Simulation summary

r2SCAN+D3(BJ) run on orthorhombic ordered Mg0.4Cd0.2Zn0.4Se(100) surface in Imm2, 4.1 Å thin film finished: ionization potential = 6.28 eV
PBEsol+D3(BJ) run on rhombohedral ordered In0.2Al0.8P0.8As0.2(11-20) surface in R3m, 7.9 Å thin film finished: ionization potential = 5.48 eV
PBEsol run on rhombohedral Fe5Co3 in R-3m, ruthenium on the iron site (Ru_Fe) (next to 5 Co and 3 Fe), 1-in-20 replacement finished: substitution energy E_sub = 0.91 eV
HSE12s run on tetragonal Sr2Pd5P2 in P4/mmm finished: density of states within about 0.4 eV of the Fermi energy = 0.292 states/eV per atom
PBEsol run on monoclinic Ca2Cu2Sn(010) surface in C2/c, 11.2 Å thin film finished: surface energy σ = 0.89 J m⁻²
PBEsol run on orthorhombic beryllium silicon nitride, palladium on the beryllium site (Pd_Be), 1-in-8 replacement finished: M_tot per cell = 2 μ_B, maximum site-projected spin moment = 0.854 μ_B
PBEsol run on CdInSbSe, (11-20) thin film, ~9 Å thick, indexed on the ordered crystal's axes, outermost Sb replaced by As finished: ionization potential = 5.24 eV
SCAN run on InAsS3, neutral S vacancy (next to 1 As and 2 In) in a sheet, 20-atom cell, from the pure elements (remark: doubtful: it includes the strain energy of another functional's geometry) finished: formation energy = 1.70 eV
r2SCAN run on orthorhombic Nb3MoRu2(010) surface in Cmmm, 13.4 Å thin film finished: surface energy σ = 2.30 J m⁻²
r2SCAN+SOC run on monoclinic Sc6As2PSb3 in C2/m finished: formation energy = -1.37 eV atom⁻¹
PBEsol run on rhombohedral Ag2GaAl4(11-20) surface in R-3m, 7.5 Å thin film (remark: doubtful) finished: density of states within about 0.2 eV of the Fermi energy = 0.308 states/eV per atom
HSE12 run on CeTi2O6 in P-31m, (11-20) surface, 10.1 Å film (remark: doubtful: it includes the strain energy of another functional's geometry) finished: surface energy σ = 1.02 J m⁻²
PET-OMat-S (machine-learned potential) run on tetragonal HfWO4(100) surface in P4/nmm, 7.1 Å thin film (remark: doubtful: the cells may differ in a second way, such as a distortion that only some of them made, so their differences needn't come from the stated change) finished: surface energy σ = 1.39 J m⁻²
rVV10 run on monoclinic BiIn3Sb2Te9 in Cm, two-dimensional crystal, thickness of 2 layers (remark: doubtful) finished: EA = 5.14 eV
PBEsol run on monoclinic Ba4Au5Ge3 in Cm, neutral gold antisite on the germanium site (Au_Ge) (next to 2 Au and 1 Ge), 36-atom cell, μi = μi(pure element) finished: formation energy = 0.31 eV
PBEsol run on monoclinic ordered PbS0.4Se0.2Te0.4(010) surface in C2/m, 4.4 Å thin film finished: surface energy σ = 0.25 J m⁻²
PBEsol+DMFT run on orthorhombic MnSnSb2O8(010) surface in Cmmm, 6.8 Å thin film (remark: not the ground state) finished: largest long-lived d-shell local moment in the paramagnetic state = 4.832 μ_B, max. instantaneous d moment = 4.849 μ_B
PET-OMat-S (machine-learned potential) run on tetragonal HfPdCu in P4/nmm, cobalt on the palladium site (Co_Pd), 1-in-8 replacement finished: substitution energy E_sub = 1.00 eV
TPSS run on cubic Ba3SrAg in Pm-3m finished: density of states within about 0.4 eV of the Fermi energy = 1.314 states/eV per atom
sX-LDA run on orthorhombic Sr3As2 (strontium arsenide) in Immm finished: average electron effective mass = 0.17 m₀
r2SCAN run on WAs2 in C2/m, V substituting for W, 1 in 12 finished: substitution energy E_sub = -1.20 eV
r2SCAN+rVV10 run on monoclinic Sr5Ga9 in C2/m, neutral strontium-site vacancy (V_Sr) (18-fold site), calculated in a cell of 42 atoms finished: density of states within about 0.4 eV of the Fermi energy = 0.359 states/eV per atom
r2SCAN run on monoclinic BaAgAuS2 in C2/m, lead on the gold site (Pb_Au), 1-in-6 replacement finished: substitution energy E_sub = 0.71 eV
PET-OMAD-S (machine-learned potential) run on monoclinic ordered Ta0.5Nb0.5MoS3.5Se0.5 in Cm (remark: doubtful: it includes the strain energy of another functional's geometry) finished: formation energy = -1.03 eV atom⁻¹